Q: What does HISS give for P on Si's site near the interface of SiO2 on Si(001) (model 3) (1.5 Å into the amorphous SiO2 from interface 2, at a site bonded to 4 O) (remark: one site in one model; includes a wider rearrangement of the stack; not converged with the cell's size; the same calculation in HSE06 missed its lab check)?
A: The effective Hubbard correlation energy U of the defect at charge 0 is -0.03 eV.

Task: estimate the HISS result for C on Si's site near the interface of nitrided SiO2 on the polar faces of 4H-SiC (3.2 Å into the 4H-SiC from interface 1, the Si face, (0001), of 4H-SiC against nitrided SiO2, at a site bonded to 4 C) (remark: one site in one model; the same calculation in HSE06 missed its lab check).
Answer: effective Hubbard correlation energy U of the defect at charge 0 2.18 eV